First-principles data

Within a learned potential, on a structure that it relaxed and DFT didn't, TiTaC2 (space group #166) (partner: Al(001)) is found to have a ML force field W_adh for the interface with Al(001) (MLFF-optimised structure, not re-optimised by DFT) of 1.98 J/m².